Calculated properties

Within PBEsol on HSE06 geometries, Mn on Ga's site next to O on N's site in wurtzite GaN (P63mc) (charge +1, spin 2, about Cs symmetry, nucleus: Ga with 4 N at 1.93 to 1.95 Å, 3.23 Å from the atom with the most spin, mean of 2 alike) is found to have an e²qQ/h for ⁶⁹Ga of -3.88 MHz and a ∫(ρ↑ − ρ↓) dV over the atom's Voronoi cell of 0.017 electrons. Within DD-PBE0 on HSE06 geometries, Al on Ga's site next to Ca on Ga's site in beta-Ga2O3 (C2/m) (charge +1, spin 1, on the Ga site with 6 O at a mean 2.00 Å and the Ga site with 6 O at a mean 2.00 Å, about C1 symmetry, nucleus: Ga with 4 O at 1.80 to 1.90 Å, 1.9 Å from the atom with the most spin) is found to have an e²qQ/h for ⁶⁹Ga of 35.8 MHz and a ∫(ρ↑ − ρ↓) dV over the atom's Voronoi cell of -0.005 electrons.